1. Sc$_3$Pt$_2$Ga$_3$ (space group P-62m): PBEsol lowest q = 0 optical phonon frequency ν$_{opt}$ (minus sign if imaginary) 81.15 cm⁻¹
2. Fe$_4$Ni$_3$ (space group R3m): EAM (force field) lowest q = 0 optical phonon frequency ν$_{opt}$ (minus sign if imaginary) 59.27 cm⁻¹